When the reaction [C4H10O3Si]H* + RuO4 → [C4H10O3Si]ORuO2(OH)* at a full inhibitor layer of butyltrihydroxysilane (bound by Si(nBu)(OH)3 → SiC4H11O3* + ½ H2; 5.1 per nm²) on clean Ru(0001) (1.57 nm² supercell, gas pressure 10 Pa) is calculated with transition-state theory on optB88-vdW//r2SCAN+rVV10 (remark: not checked against measurements; the adsorbed precursor is ionized, so this holds only at about one per cell; with estimated vibrations), the log10 of the net rate per site in s⁻¹, ignoring competing reactions (150 °C) is -6.7, the log10 of the net rate per site in s⁻¹, ignoring competing reactions (250 °C) is -5.6 and the log10 of the net rate per site in s⁻¹, ignoring competing reactions (350 °C) is -4.7.
We ran transition-state theory on rev-vdW-DF2//r2SCAN+rVV10 on the reaction O-H* + HfI4 → O-HfI3* + HI at a full inhibitor layer of (dimethylamino)trimethylsilane (bound by SiMe3(NMe2) + H* → SiC3H9* + C2H7N; 2.5 per nm²), less one molecule per cell, on a-HfO2 slab with 6.7 surface OH per nm² (1.19 nm² supercell, gas pressure 10 Pa) (remark: not checked against measurements; a higher saddle may lie on the way; a lower path may exist; from a constrained structure, not a true saddle; one patch of a glass that a learned potential made; the rate leaves out the wait in a deeper state, so may be far too fast; the top may be a constrained point on the way into the layer; with estimated vibrations) and found that its Arrhenius activation energy of the reaction from the adsorbed state (250 °C) is 0.78 eV and its log10 of the rate constant of the reaction from the adsorbed state in s⁻¹ (250 °C) is 5.3.
When the reaction MoO2Cl2 → MoO2Cl* + Cl* at a full inhibitor layer of pyridine (bound by pyridine → C5H4N* + ½ H2; 4.5 per nm²) on bare TiN(100) slab (1.78 nm² supercell, gas pressure 10 Pa) is calculated with transition-state theory on r2SCAN+rVV10 (remark: not checked against measurements; from a constrained structure, not a true saddle; the top may be a constrained point on the way into the layer; with estimated vibrations), the log10 of the reverse rate constant in s⁻¹ (400 °C) is 3.0.
We ran r2SCAN+rVV10 on the reaction O-[C3H9Si]* + Ni(dmap)2 → O-Ni(dmap)* + [C3H9Si]dmap (Ni(dmap)2 = bis(1-dimethylamino-2-propoxo)nickel) at a full inhibitor layer of (dimethylamino)trimethylsilane (bound by SiMe3(NMe2) + H* → SiC3H9* + C2H7N; 2.8 per nm²), less one molecule per cell, on a-SiO2 slab with 4.1 surface OH per nm² (1.45 nm² supercell) (remark: not checked against measurements; one patch of a glass that a learned potential made; the slab has a lower form) and found that its transition-state energy (relative to the separated reactants) is 1.85 eV, its activation barrier (from the adsorbed state) is 2.78 eV and its reaction energy (from the separated reactants to the separated products) is 1.50 eV.
We ran transition-state theory on optB88-vdW//r2SCAN+rVV10 on MoO2Br2 adsorbed on a full inhibitor layer of aniline (bound by aniline → C6H6N* + ½ H2; 2.7 per nm²), less one molecule per cell, on bare W(110) (1.48 nm² cell, gas at 10 Pa) (remark: not checked against measurements; with estimated vibrations) and found that its log10 of the equilibrium fractional coverage by the intact molecule, ignoring reactions (400 °C) is 0.0.
When the reaction [C6H6N]* + Ta(NMe2)5 → NMe2* + [C6H6N]Ta(NMe2)4 (Ta(NMe2)5 = pentakis(dimethylamido)tantalum) at a full inhibitor layer of aniline (bound by aniline → C6H6N* + ½ H2; 5.4 per nm²), less one molecule per cell, on bare Cu(111) (1.48 nm² cell, gas at 10 Pa) is calculated with transition-state theory on rev-vdW-DF2//r2SCAN+rVV10 (remark: not checked against measurements; a surface atom is drawn up, over an unknown barrier; an inhibitor lifts off the surface, over an unknown barrier; from a constrained structure, not a true saddle; the products lie above the transition state; with estimated vibrations), the log10 of the net rate per site in s⁻¹, ignoring competing reactions (150 °C) is -17.1, the log10 of the net rate per site in s⁻¹, ignoring competing reactions (250 °C) is -13.9 and the log10 of the net rate per site in s⁻¹, ignoring competing reactions (350 °C) is -11.8.
When the reaction MoO2Cl2 → MoO2Cl2* (between the inhibitors) at a full inhibitor layer of hexanethiol (bound by HexSH → C6H13S* + ½ H2; 5.9 per nm²), less one molecule per cell, on bare Mo(110) (1.54 nm² cell) is calculated with r2SCAN+rVV10 (remark: not checked against measurements; the inhibitors move aside, over an unknown barrier; the reference layer relaxed to a lower form), the reaction energy (from the separated reactants to the adsorbed products) is -3.28 eV.